Q: What does r2SCAN+rVV10 give for orthorhombic Ba₂AgInTe₃ (010) [Cmce, no. 64]?
A: The surface formation energy is 0.33 J m-2.